Simulation summary

| Crystal | Space group | System | Theory | Remark | Result | experiment |
|---|---|---|---|---|---|---|
| ReMoSSe3 | P3m1 | - | rSCAN | - | density of states within about 0.2 eV of the Fermi energy 0.489 states/eV per atom | - |
| BaSrZrTiO6 | Pmm2 | -0.75% uniaxial strain along [001] | DFT (PBE) | - | cell volume per atom 13.9 Å³ per atom | - |
| GeSnC2 | P-6m2 | - | DFT-LDA | - | cell volume per atom 16.2 Å³ per atom | - |
| Au4InSn | R3 | - | DFT (r2SCAN) | - | lattice parameter a 5.615 Å; unit-cell edge length c 13.22 Å; ρ_calc 14.09 g/cm³; mean nearest-neighbor separation 2.824 Å | - |
| wurtzite aluminium nitride | P6_3mc | +1% uniaxial deformation along [0001] | DFT (PBE) | - | computed energy gap 4.06 eV | unstrained AlN (2H, P63mc): band gap 6.2 eV (300 K) |
| CoNiBr4 | - | atomically thin sheet, biaxial strain ε_∥ = +2.25% | DFT (PBE) | - | net spin moment 0.83 μ_B/atom | - |
| Ta3Ag | Pm-3m | - | EAM (force field) | without LO-TO splitting | top zone-centre optical mode 169 1/cm | - |
| copper | Fm-3m | - | PBEsol+SOC | - | density of states within about 0.2 eV of the Fermi energy 0.305 states/eV per atom; average band velocity magnitude at E_F 10.82 10⁵ m/s | - |